Formula  System  Theory  Remark  Result
atomic O on the Si-terminated MnP-type RhSi(011) surface  axes b < a < c, 1.3 O atoms/nm², most stable site  rev-vdW-DF2  -  height of O above the clean surface's top atoms 1.22 Å; distance from O to the nearest Si 1.61 Å; Bader charge of O -1.25 e
substitutional O impurity at a lattice site 1.5 Å beneath the (100) surface of W  O does not stay on-site when relaxed  rev-vdW-DF2  metastable, as a structure with a displaced host atom lies over 1 eV lower  height of O above the clean surface's top atoms 0.72 Å; displacement of O from the lattice site 2.19 Å; distance from O to the nearest W 2.14 Å; Bader charge of O -1.16 e; largest displacement of a host atom 0.61 Å
oxygen atom adsorbed on the Al/Ir termination of IrAl(110)  weakest-bound O at 5.9 atoms/nm² (3/cell), most stable site, others still adsorbed  rev-vdW-DF2  -  height of O above the clean surface's top atoms 1.05 Å; distance from O to the nearest Al 1.82 Å; distance from O to the nearest Ir 2.18 Å; distance from O to the nearest other O of the layer 3.02 Å; Bader charge of O -1.36 e
O at a subsurface interstitial site of Rh(111)  oxygen overlayer of 5.3 atoms/nm² (3 per cell), most loosely bound atom at its most stable interstitial site 2.15–4.3 Å deep, others left adsorbed  rev-vdW-DF2  -  height of O above the clean surface's top atoms -3.58 Å; distance from O to the nearest Rh 1.92 Å; distance from O to the nearest other O of the layer 5.28 Å; Bader charge of O -0.81 e
O substituting for one Ru atom in the top layer of the Al/Ru-terminated RuAl(110) surface  O does not stay on-site when relaxed  rev-vdW-DF2  metastable, as the impurity lies lower away from the site  height of O above the clean surface's top atoms 0.58 Å; displacement of O from the lattice site 1.54 Å; distance from O to the nearest Al 1.87 Å; distance from O to the nearest Ru 2.10 Å; Bader charge of O -1.47 e; largest displacement of a host atom 0.46 Å
one oxygen atom replacing aluminum in the uppermost plane of the aluminum-terminated (001) face of theta-CuAl₂  O does not stay on-site when relaxed  rev-vdW-DF2  metastable, as the impurity lies lower away from the site  height of O above the clean surface's top atoms -1.44 Å; displacement of O from the lattice site 1.88 Å; distance from O to the nearest Al 1.80 Å; Bader charge of O -1.75 e; largest displacement of a host atom 0.23 Å
subsurface O interstitial at the Si-terminated (112) surface of tetragonal WSi₂  1.2 O atoms/nm², lowest-energy site within 2.15 Å below the surface  rev-vdW-DF2  a host atom moved far off its site  height of O above the clean surface's top atoms -0.80 Å; distance from O to the nearest Si 1.78 Å; distance from O to the nearest W 2.22 Å; Bader charge of O -1.37 e
transition state for O diffusion into Co/Si-terminated CoSi(100)  O coverage 1.3 atoms/nm², between the most stable subsurface sites at depths of up to 2.15 Å and 2.15–4.3 Å  rev-vdW-DF2  -  height of O above the clean surface's top atoms -2.28 Å; distance from O to the nearest Si 1.69 Å; distance from O to the nearest Co 1.83 Å; Bader charge of O -1.47 e
substitutional O at the Ti site 1.1 Å below the Si/Ti-terminated Ti₅Si₃(0001) surface  O does not stay on-site when relaxed  rev-vdW-DF2  a whole plane shifted sideways, so it may depend on the slab's size; metastable, as the impurity lies over 1 eV lower away from the site  height of O above the clean surface's top atoms 0.70 Å; displacement of O from the lattice site 2.30 Å; distance from O to the nearest Si 1.84 Å; distance from O to the nearest Ti 1.96 Å; Bader charge of O -1.38 e; largest displacement of a host atom 1.11 Å
subsurface interstitial O under the Ru/Si-terminated CsCl-type RuSi(110) surface  the most weakly bound atom of an adsorbed layer of 5.5 O atoms/nm² (4 per cell), with the others left on the surface, most stable site 2.15 to 4.3 Å deep  rev-vdW-DF2  the layer reconstructs the surface, and other reconstructions may be lower  height of O above the clean surface's top atoms -2.98 Å; distance from O to the nearest Si 1.77 Å; distance from O to the nearest Ru 2.06 Å; distance from O to the nearest other O of the layer 4.71 Å; Bader charge of O -1.49 e
interstitial O in the subsurface of Al-terminated Al₃Ti(110)  least strongly bound atom of the O adlayer (10.0 nm⁻², 7 per cell), lowest-energy site at a depth of up to 2.15 Å, other adatoms remaining on the surface  rev-vdW-DF2  the layer reconstructs the surface, and other reconstructions may be lower; metastable, as a structure with another adatom moved lies lower  height of O above the clean surface's top atoms -0.79 Å; distance from O to the nearest Al 1.87 Å; distance from O to the nearest Ti 2.15 Å; distance from O to the nearest other O of the layer 2.71 Å; Bader charge of O -1.69 e
O in place of one Si atom 0.6 Å below the Si-terminated hexagonal MoSi2(10-11) surface  O does not stay on-site when relaxed  rev-vdW-DF2  metastable, as the impurity lies lower away from the site  height of O above the clean surface's top atoms 0.30 Å; displacement of O from the lattice site 2.28 Å; distance from O to the nearest Si 1.71 Å; Bader charge of O -1.57 e; largest displacement of a host atom 0.27 Å
O in place of one Si atom 0.3 Å below the Si-terminated C49-TiSi2(021) surface  axes a < c < b, O relaxes off the site  rev-vdW-DF2  the real surface would probably be partly covered by its own adatoms  height of O above the clean surface's top atoms 0.07 Å; displacement of O from the lattice site 1.97 Å; distance from O to the nearest Si 1.71 Å; distance from O to the nearest Ti 2.13 Å; Bader charge of O -1.42 e; largest displacement of a host atom 0.20 Å
transition state for O diffusion into Al/Ni-terminated NiAl(110)  10.0 at./nm² of adsorbed O (7 per simulation cell), path linking the weakest-bound atom's most stable surface and subsurface (to 2.15 Å depth) sites, others as surface spectators  rev-vdW-DF2  the saddle leads to a state with another adatom moved  height of O above the clean surface's top atoms 0.87 Å; distance from O to the nearest Al 1.76 Å; distance from O to the nearest Ni 1.80 Å; distance from O to the nearest other O of the layer 2.44 Å; Bader charge of O -1.43 e
atomic O on the Al-terminated γ-TiAl(110) surface  indices of the four-atom cell, 1.5 O atoms/nm², most stable site  rev-vdW-DF2  -  height of O above the clean surface's top atoms 0.07 Å; distance from O to the nearest Al 1.96 Å; distance from O to the nearest Ti 2.06 Å; Bader charge of O -1.58 e
one oxygen atom incorporated on the nickel sublattice of NiSi at 5.0 Å below the Ni/Si-terminated (010) face  indexed with b < a < c, O off-site after relaxation  rev-vdW-DF2  -  height of O above the clean surface's top atoms -5.03 Å; displacement of O from the lattice site 1.10 Å; distance from O to the nearest Si 1.75 Å; Bader charge of O -1.69 e; largest displacement of a host atom 0.31 Å
O in place of one N atom 2.4 Å below the N-terminated ε-TaN(10-11) surface  -  rev-vdW-DF2  metastable, as the impurity lies lower away from the site  height of O above the clean surface's top atoms -2.37 Å; displacement of O from the lattice site 0.02 Å; distance from O to the nearest Ta 2.05 Å; Bader charge of O -1.29 e; largest displacement of a host atom 0.06 Å
substitutional O impurity at a lattice site 2.2 Å beneath the (111) surface of Ir  O does not stay on-site when relaxed  rev-vdW-DF2  -  height of O above the clean surface's top atoms -0.92 Å; displacement of O from the lattice site 1.27 Å; distance from O to the nearest Ir 1.98 Å; Bader charge of O -0.76 e; largest displacement of a host atom 0.17 Å
subsurface interstitial O under the Cu(110) surface  1.8 O atoms/nm², most stable site 2.15 to 4.3 Å deep  rev-vdW-DF2  -  height of O above the clean surface's top atoms -3.66 Å; distance from O to the nearest Cu 1.97 Å; Bader charge of O -1.08 e
atomic O adsorbate on the Si-terminated Mo₃Si (110) facet  O areal density 1.5 nm⁻², minimum-energy site  rev-vdW-DF2  -  height of O above the clean surface's top atoms 0.91 Å; distance from O to the nearest Si 1.71 Å; distance from O to the nearest Mo 2.13 Å; Bader charge of O -1.32 e
O/Pd(111) penetration TS  θ_O = 1.7 atoms/nm², between the lowest surface minimum and the lowest subsurface minimum at depth ≤ 2.15 Å  rev-vdW-DF2  -  height of O above the clean surface's top atoms -0.92 Å; distance from O to the nearest Pd 1.96 Å; Bader charge of O -0.71 e
transition state for O diffusion into Al-terminated Al₃Ta(110)  θ_O = 1.4 atoms/nm², between the lowest surface minimum and the lowest subsurface minimum at depth ≤ 2.15 Å  rev-vdW-DF2  -  height of O above the clean surface's top atoms -1.03 Å; distance from O to the nearest Al 1.85 Å; distance from O to the nearest Ta 2.07 Å; Bader charge of O -1.73 e
O in place of one Ni atom 3.8 Å below the Ni-terminated δ-Ni2Si(100) surface  axes b < a < c, O relaxes off the site  rev-vdW-DF2  -  height of O above the clean surface's top atoms -2.57 Å; displacement of O from the lattice site 1.42 Å; distance from O to the nearest Si 1.75 Å; distance from O to the nearest Ni 2.14 Å; Bader charge of O -1.48 e; largest displacement of a host atom 0.28 Å
one O-for-Si substitution 1.5 Å deep in IrSi(011) with Si termination  indexed with b < a < c, O off-site after relaxation  rev-vdW-DF2  metastable, as the impurity lies lower away from the site  height of O above the clean surface's top atoms 0.48 Å; displacement of O from the lattice site 2.25 Å; distance from O to the nearest Si 1.72 Å; distance from O to the nearest Ir 2.17 Å; Bader charge of O -1.17 e; largest displacement of a host atom 0.60 Å
the transition state for diffusion of O into the Ru(0001) surface  the most weakly bound atom of an adsorbed layer of 5.2 O atoms/nm² (3 per cell), with the others left on the surface, between its most stable site on the surface and that up to 2.15 Å deep  rev-vdW-DF2  -  height of O above the clean surface's top atoms -0.66 Å; distance from O to the nearest Ru 1.93 Å; distance from O to the nearest other O of the layer 2.63 Å; Bader charge of O -0.90 e
one O-for-Si substitution 1.4 Å deep in NiSi₂(111) with Si termination  O does not stay on-site when relaxed  rev-vdW-DF2  metastable, as the impurity lies lower away from the site  height of O above the clean surface's top atoms 0.10 Å; displacement of O from the lattice site 1.95 Å; distance from O to the nearest Si 1.64 Å; distance from O to the nearest Ni 1.97 Å; Bader charge of O -1.33 e; largest displacement of a host atom 0.84 Å
interstitial O in the subsurface of Si-terminated NbSi₂(101̄2)  1.0 O atoms/nm², lowest-energy site within 2.15 Å below the surface  rev-vdW-DF2  -  height of O above the clean surface's top atoms -1.04 Å; distance from O to the nearest Si 1.70 Å; Bader charge of O -1.46 e
transition state for O diffusion into Si-terminated CoSi₂(111)  θ_O = 2.0 atoms/nm², between the lowest surface minimum and the lowest subsurface minimum at depth ≤ 2.58 Å  rev-vdW-DF2  -  height of O above the clean surface's top atoms -1.32 Å; distance from O to the nearest Si 1.73 Å; distance from O to the nearest Co 1.93 Å; Bader charge of O -1.61 e
transition state for O diffusion into Si-terminated TaSi₂(101̄2)  O coverage 1.0 atoms/nm², between the most stable subsurface sites at depths of up to 2.15 Å and 2.15–4.3 Å  rev-vdW-DF2  -  height of O above the clean surface's top atoms -2.85 Å; distance from O to the nearest Si 1.70 Å; distance from O to the nearest Ta 2.01 Å; Bader charge of O -1.43 e
substitutional O at a top-layer Al site of the Al/Sc-terminated Al₃Sc(111) surface  O does not stay on-site when relaxed  rev-vdW-DF2  metastable, as a structure with a displaced host atom lies lower  height of O above the clean surface's top atoms -0.11 Å; displacement of O from the lattice site 1.50 Å; distance from O to the nearest Al 1.79 Å; distance from O to the nearest Sc 1.99 Å; Bader charge of O -1.49 e; largest displacement of a host atom 0.52 Å